We ran r²SCAN on the (130) orthorhombic Zr₃GaO surface (Cmcm, orthorhombic) (remark: on (130), next to Zr) and found that its barrier to splitting adsorbed H2 in r2SCAN is 0.10 eV and its transition-state energy for splitting H2 in r2SCAN is -0.39 eV.
We ran r²SCAN on the (010) orthorhombic YZr₂N₃ surface (Immm, orthorhombic) (remark: on (010), next to N and Y) and found that its barrier to splitting adsorbed H2 in r2SCAN is 0.45 eV, its barrier to splitting gaseous H2 in r2SCAN is 0.354 eV, its energy of H2's fragments side by side in r2SCAN is 0.10 eV and its transition-state energy for splitting H2 in r2SCAN is 0.35 eV.
When the (100) cubic Nd₃ZnN surface (Pm3̄m, cubic) is calculated with r²SCAN (remark: on the Nd2N side of (100), next to Nd), the barrier to splitting adsorbed H2 in r2SCAN is 0.19 eV, the transition-state energy for splitting H2 in r2SCAN is -0.04 eV and the energy of H2's fragments side by side in r2SCAN is -1.28 eV.
When the (111) orthorhombic BaCuO₂ surface (Cmcm, orthorhombic) is calculated with r²SCAN (remark: on (111), next to Ba and O), the barrier to splitting adsorbed H2 in r2SCAN is 0.36 eV, the barrier to splitting gaseous H2 in r2SCAN is 0.27 eV, the energy of H2's fragments side by side in r2SCAN is 0.26 eV and the transition-state energy for splitting H2 in r2SCAN is 0.27 eV.
We ran r²SCAN on the (112) orthorhombic TiTa₂B₄ surface (Immm, orthorhombic) (remark: on (112), next to Ta) and found that its barrier to splitting adsorbed H2 in r2SCAN is 0.09 eV, its energy of H2's fragments side by side in r2SCAN is -1.16 eV and its transition-state energy for splitting H2 in r2SCAN is -0.40 eV.
When the (101̄2) hexagonal ZrBeSi surface (P6₃/mmc, hexagonal) is calculated with r²SCAN (remark: on (10−12), next to Zr), the barrier to splitting adsorbed H2 in r2SCAN is 0.15 eV.
We ran r²SCAN on the (101̄0) hexagonal Gd₃CoAl₃Si₂ surface (P6̄2m, hexagonal) (remark: on (10−10), next to Gd) and found that its barrier to splitting adsorbed H2 in r2SCAN is 0.27 eV, its barrier to splitting gaseous H2 in r2SCAN is 0.01 eV and its transition-state energy for splitting H2 in r2SCAN is 0.01 eV.
We ran r²SCAN on the (0001) trigonal PbCu₂SiS₄ surface (P3₂21, trigonal) (remark: on (0001), next to Cu and S) and found that its barrier to splitting adsorbed H2 in r2SCAN is 0.84 eV, its barrier to splitting gaseous H2 in r2SCAN is 0.658 eV, its energy of H2's fragments side by side in r2SCAN is 0.06 eV and its transition-state energy for splitting H2 in r2SCAN is 0.66 eV.